First-principles data

CH3CHCH2 on the silicon-terminated PtSi(011) surface, Miller index referred to axes b < a < c / detailed balance with unit sticking on r2SCAN+rVV10//rev-vdW-DF2 (remark: the same calculation in rev-vdW-DF2 missed its lab check on binding energies) / log10 of the desorption rate constant in s⁻¹ (200 °C): -3.2 / log10 of the desorption rate constant in s⁻¹ (300 °C): 0.4 / log10 of the desorption rate constant in s⁻¹ (400 °C): 3.0
MoBr4 on a tetragonal MoSi2(110) surface terminated by both Mo and Si atoms / detailed balance with unit sticking on rev-vdW-DF2 (remark: this method missed its lab check on binding energies) / log10 of the desorption rate constant in s⁻¹ (200 °C): -38.5 / log10 of the desorption rate constant in s⁻¹ (300 °C): -28.6 / log10 of the desorption rate constant in s⁻¹ (400 °C): -21.7
Al(Me-amd)(CH3)2 adsorbed on Al-terminated θ-CuAl2(001), Me-amd: N,N'-dimethylacetamidinate / detailed balance with unit sticking on optB88-vdW//rev-vdW-DF2 (remark: the same calculation in rev-vdW-DF2 missed its lab check on binding energies; some starts fell apart, so it may be short-lived) / log10 of the desorption rate constant in s⁻¹ (200 °C): 1.7 / log10 of the desorption rate constant in s⁻¹ (300 °C): 5.2 / log10 of the desorption rate constant in s⁻¹ (400 °C): 7.6
SiH3F* on Mo(321) / detailed balance with unit sticking on rev-vdW-DF2 (remark: this method missed its lab check on binding energies; some starts fell apart, so it may be short-lived) / log10 of the desorption rate constant in s⁻¹ (200 °C): -7.9 / log10 of the desorption rate constant in s⁻¹ (300 °C): -3.6 / log10 of the desorption rate constant in s⁻¹ (400 °C): -0.6